Calculated properties

At the PBEsol on HSE06 geometries level, substitutional Pt neighboring substitutional Bi in diamond cubic Si [#227] (charge 0, spin 1/2, about Cs symmetry, nucleus: Si with 4 Si at 2.34 to 2.36 Å, 3.61 Å from the atom with the most spin, mean of 2 alike) (remark: the ground state is unsure; the isotropic part lacks core polarization) shows a ²⁹Si a_iso of -9.18 MHz and a ²⁹Si anisotropic hyperfine parameter b (with A∥ = a + 2b) of -1.97 MHz.
At the finite-field PBEsol level, those unreacted O-H bonds that were held in place (5 per cell) around the step O-SiMe3* + MgCp2 → O-Mg(C5H5)* + Si(C5H5)Me3 (earlier: SiMe3(NMe2) binds at O-H and loses NMe2 as HNMe2) on OH-terminated α-cristobalite SiO2(101) with 4.9 single Si-OH groups per nm² (1.6 nm² cell) (remark: not checked against measurements; each bond is taken as a local mode) shows an integrated molar absorption coefficient summed over their IR stretching bands (before the step, field normal to the surface) of 32 km/mol.
According to rev-vdW-DF2, CF2 adsorbed on bare Cu(110) (coverage 0.93 per nm², intact) (remark: the same calculation in r2SCAN+rVV10 missed its lab check) has an adsorption energy (negative if bound) of -1.80 eV.
At the BEEF-vdW on rev-vdW-DF2 geometries level, an ordered monolayer of the carboxylic acid C8H8O2 (R-COOH → RCOO* + H*, R = benzyl, H* on a surface anion) on clean GaN(10-10) surface (4.06 molecules per nm², 2 per cell) (remark: not checked against measurements) shows an average reaction energy per adsorbate (uncoated surface and gas as reference, negative = favourable) of -3.17 eV.
At the HSE06 level, Ga on Si's site next to a vacancy of C in 4H-SiC [P63mc] (4H polytype, charge 0, spin 1/2, on the hexagonal site of Si and the quasi-cubic site of C, about Cs symmetry, nucleus: Si with 3 C at 1.87 to 1.91 Å, 3.19 Å from the atom with the most spin, mean of 2 alike) (remark: the isotropic part lacks core polarization) shows a ²⁹Si HFC A_xx (principal value of smallest magnitude) of -79.9 MHz, a ²⁹Si hyperfine parameter A_2 (principal values ordered by magnitude) of -82.3 MHz and a silicon-29 hyperfine interaction along the principal axis of strongest coupling of -109 MHz.
At the r2SCAN on HSE06 geometries level, Ir on Al's site in α-Al2O3 [R-3c] (charge +3, spin 3/2, about C3 symmetry, nucleus: O with 4 Al at 1.78 to 1.99 Å, 3.79 Å from the atom with the most spin, mean of 3 alike) shows an oxygen-17 quadrupole coupling constant (QCC) of 2.10 MHz and an integrated spin magnetization in the atom's Voronoi volume of 0.011 electrons.
According to HSE06 on r2SCAN geometries, BaF2 [#225] (fluorite-type structure, in tension along [100], other stresses relaxed) (remark: the same calculation in r2SCAN missed its lab check; in r2SCAN an instability sets in before the peak) has an estimated ideal tensile strength σ_ideal at the r2SCAN peak-stress strain of 28.8 GPa.
According to GGA-PBEsol, rutile-phase TiO2 with 3 boron substituted for titanium and 1 interstitial boron for every 12 formula units (lowest arrangement found, stress-free, space group P1, the ideal rutile cell's axes a ≤ b) (remark: the same calculation in PBEsol on the r2SCAN+rVV10 structure missed its lab check; the rutile cell is partly reconstructed; the rutile cell can't hold a distortion that may lower it) has an ion-clamped dielectric constant in the a direction of 5.83, an ion-clamped dielectric constant along b of 5.49 and a high-frequency relative permittivity parallel to the c axis of 6.40.
According to BEEF-vdW on rev-vdW-DF2 geometries, an ordered monolayer of the carboxylic acid C12H24O3 (R-COOH → RCOO* + ½ H2, R = 11-hydroxyundecyl) on pristine Ag(111) (3.97 molecules per nm², 2 per cell) (remark: not checked against measurements) has an average reaction energy per adsorbate (uncoated surface and gas as reference, negative = favourable) of -0.64 eV and a substrate workfunction (WF) before SAM deposition of 4.64 eV.
At the r²SCAN level, H at an interstitial site in amorphous InGaZnO4 formed by cooling at 3 K/ps (charge +1, as a hydroxyl whose O is bonded to Ga at 1.95 Å, In at 2.12 Å, with the next O 1.82 Å from H) (remark: a learned potential made the glass; this method's wavenumbers just missed their lab check) shows a ν_O-H (harmonic) of 3388 cm⁻¹, a r(O–H) of 0.982 Å and a net Bader charge of H of 0.61 e.
According to GGA-PBEsol, polar orthorhombic (Pca21) HfO2 with Tm on 12.5% of the cation sites and compensating vacancies on 3.12% of the O sites (stress-free, one quasi-random Hf28Tm4O62 cell) (remark: not checked against measurements; 4f levels left out) has a calculated band gap (counting any defect levels) of 3.82 eV.
At the HSE06-D3(BJ) on r2SCAN+rVV10 geometries level, a parallel bilayer of CdI2-type ZnBr2 on SnS2 sliding from AbC AbC to AbC BcA stacking (sites lettered from the bottom, anions in capitals, strained to a common lattice) (remark: not checked against measurements) shows a Δ(V_vac,top − V_vac,bottom) of -15.0 mV and a switchable 2D polarisation (half the magnitude of the change in vertical dipole per unit area) of 0.066 pC/m.
At the optB88-vdW//rev-vdW-DF2 level, the reaction Si3H8* → SiH3SiH2SiH2* + H* on Si-terminated CoSi2(111) precovered with 3.6 CO per nm² (1.12 nm² cell) (remark: the same calculation in rev-vdW-DF2 missed its lab check on clean surfaces' barriers) shows a barrier height from the adsorbed reactant to the transition state of 0.70 eV, an E_a,rev (from separately adsorbed products) of 1.14 eV and an E_a,app (from the gas-phase reactant) of 0.05 eV.
According to RPBE, migration of O atoms through the bulk molybdenum lattice (remark: the same calculation in r2SCAN missed its lab check) has an energy of substitutional O relative to the lowest-energy O configuration there of 0.25 eV.
According to TASK on r2SCAN+rVV10 geometries, a shorted capacitor of polar (Pca21) ZrO2 (111) between Pd(111) electrodes (6 cation planes thick, fcc Pd strained to fit the film, abrupt single-domain model, polarization counted from cubic fluorite) (remark: the same calculation in HSE06 missed its lab check) has an n-type Schottky barrier with polarisation pointing away from the interface of 2.54 eV, an n-type SBH (polarization into the interface) of 2.37 eV, a φ_Bp at the interface where P points from the electrode into the film of 2.56 eV and a hole barrier height for polarization directed toward the interface of 2.72 eV.
At the r²SCAN level, interstitial Mn in ZrSiO4 [I41/amd] shows a Mn–O nearest-neighbour bond length for charge +4 of 1.86 Å, a Mn–O nearest-neighbour bond length for charge +3 of 1.85 Å, a Mn–O nearest-neighbour bond length for charge +2 of 1.97 Å, a Mn–O nearest-neighbour bond length for charge +1 of 2.00 Å, a Mn–O nearest-neighbour bond length for charge 0 of 2.04 Å and a Mn–O nearest-neighbour bond length for charge -3 of 2.00 Å.